Computed values

| Crystal | Symmetry | Case | Functional | Result |
|---|---|---|---|---|
| Fe₂Co₃Ge | P3̄m1 | Ni dopant on a Fe site (Ni(Fe)) (site 2 of 3), 1 in 12 | HSE06 | density of states within about 0.4 eV of the Fermi level 0.102 states/eV per atom; spin polarisation near the Fermi level 70.76 %; net spin moment of the cell 64 μB; largest spin moment on one atom 3.325 μB |
| ZrTaCoSi₂ | I4̄m2 | (100) surface, 7.5 Å film | PBEsol | mean distance to the nearest neighbour 2.462 Å; distance between the film's outermost nuclei 6.189 Å; shortest distance between two atoms 2.345 Å |